Calculated properties

## BaFe₂Si₂ (I4/mmm, No. 139)
GGA-PBEsol results
remark: without LO-TO splitting
top zone-centre optical mode: 437 cm^-1

## Pt₃Cu, (110)-oriented film, t_film ≈ 10 Å, surface ∥ parent {100}_cubic, outermost Pt → Ti
GGA-PBEsol results
average nearest-neighbor distance: 2.564 Å
geometric thickness (center to center of the outermost atoms): 7.802 Å
nearest-neighbour distance from a substitution site to the rest of the slab: 2.551 Å

## ReSeTe, S_Se center (site 1 of 2) in a sheet, 1 of 12 replaced
SCAN+rVV10 results
remark: doubtful
valence band maximum below the vacuum level: 5.04 eV

## Pd₂Au₇ (P-31m, No. 162)
PET-OMAD-S (machine-learned potential) results
modulus of rigidity (Hill average): 30.80 GPa
Young's modulus E in the Hill approximation: 87.19 GPa
elastic stiffness coefficient c11: 217.7 GPa
elastic stiffness coefficient c12: 150.1 GPa
elastic stiffness coefficient c13: 144.3 GPa
elastic stiffness coefficient c33: 230.6 GPa

## InGa2AlAs4 (Pm), neutral As vacancy (next to 2 Al, 1 Ga and 1 In), 32-atom cell
revTPSS results
remark: doubtful: the moment doesn't fit the electron count, so bands are partly filled on this k-mesh
net spin magnetisation per cell: 0.664 μB
maximum spin magnetic moment on a single atom: 0.048 μB

## RuIr₃Si₂ (Pmc2₁, No. 26)
PET-MAD-S 1.6 (machine-learned potential) results
bulk modulus: 253 GPa

## La4Pt3Zn (Pmm2), Cd substituting for Zn, 1 in 4
HSE results
energy of substitution: 0.21 eV

## IrCu (C2/m), (100) surface, 10.7 Å film
PET-OMat-S (machine-learned potential) results
γ_surf: 1.71 J m⁻²

## Mg4Ge2SnSiN8 (C2)
MACE-MPA-0 (machine-learned potential) results
volume: 12.4 A^3/atom

## CdInPS (R3m), (11-20) surface, 6.2 Å film
HSE03 results
theoretical smallest direct gap: 2.018 eV

## CdI2-type HfTe₂, Ge_Te center, 1 of 18 replaced
HSE06+D3(BJ) results
remark: doubtful
density of states within about 0.4 eV of the Fermi energy: 0.208 states/eV per atom

## Ba8RhAu2Cu (P2/m), neutral Au vacancy, 24-atom cell
r²SCAN results
avg. 1NN radial relaxation around the defect (+ outward, − inward): 0.044 Å
largest displacement of a host atom: 0.095 Å

## ordered Mg₀.₅Zn₀.₅TiPd₂ (R-3m, No. 166), neutral v_Pd center (14-fold site), supercell of 32 atoms
GGA-PBEsol results
density of states within about 0.4 eV of the Fermi energy: 0.823 states/eV per atom

## Au4Cu (I4/mmm)
GGA-PBEsol results
remark: without LO-TO splitting
top zone-centre optical mode: 201 cm^-1

## ordered CaTa₁.₅Nb₀.₅Ru₃ (I4mm, No. 107)
SevenNet-l3i5 (machine-learned potential) results
ΔEf: -0.29 eV per atom

## LaY₂ScIn₄ (R-3m, No. 166), neutral In_Y center, supercell of 32 atoms
r2SCAN+SOC results
density of states within about 0.4 eV of the Fermi energy: 0.649 states/eV per atom

## Ti₃MoSi₄ (Cmc2₁, No. 36), neutral v_Mo center, supercell of 32 atoms
vdW-DF-C09 results
density of states within about 0.4 eV of the Fermi energy: 0.502 states/eV per atom

## Ga₄Al₂P₃Sb₃ (Cm, No. 8)
revTPSS results
remark: doubtful: it includes the strain energy of another functional's geometry
ΔEf: -0.19 eV per atom

## (010) CaTiF₆ surface (C2/m, No. 12), 11.6-Å-thick slab
HSE results
theoretical bandgap: 6.08 eV

## SrPb₃S₄ (Cmmm, No. 65), neutral v_Pb center (site 1 of 2), 32-site supercell, all Δμ = 0 relative to the elemental phases
r2SCAN+rVV10 results
formation energy E_f: 3.27 eV

## (010) Pb₃Zn₂S₂Te₃ surface (Cm, No. 8), 8.2-Å-thick slab
BEEF-vdW results
remark: doubtful: it includes the strain energy of another functional's geometry
γ_surf: 0.25 J m⁻²

## (110) Mg₂YAg surface (F-43m, No. 216), 12.4-Å-thick slab
HSE results
electron work function: 3.43 eV

## lithium niobate-type MgTiO₃, Mo_Ti center, 1 of 8 replaced
HSE results
theoretical width of the largest electronic gap close to EF: 2.427 eV
theoretical energy separation between the highest filled and lowest empty states: 1.711 eV
net spin magnetisation per cell: 2 μB
maximum spin magnetic moment on a single atom: 1.628 μB
experiment: undoped MgTiO3 (R-3): band gap 3.7 eV (298 K)

## HfZrVN3 (Imm2), (010) surface, 4.4 Å film
GGA-PBEsol results
total magnetic moment per atom: 0.18 Bohr magnetons per atom